1. triclinic Ca3PtZn3 (space group P-1), Cu atom occupying a Pt lattice site, 1 in 4: HSE electronic DOS in a window of about ±0.4 eV centered on the Fermi energy 0.503 states/eV per atom
2. triclinic Ta2WCN2 (space group P1), O atom occupying a N lattice site (site 2 of 2), 1 in 12: HSE electronic DOS in a window of about ±0.4 eV centered on the Fermi energy 0.148 states/eV per atom
3. cubic NbRu2Al (space group Fm-3m): r2SCAN+rVV10 electronic DOS in a window of about ±0.4 eV centered on the Fermi energy 0.075 states/eV per atom
4. Ti5Si3 (space group I4/mcm), Sn substituting for Si (10-fold site), 1 in 12: HSE electronic DOS in a window of about ±0.4 eV centered on the Fermi energy 0.749 states/eV per atom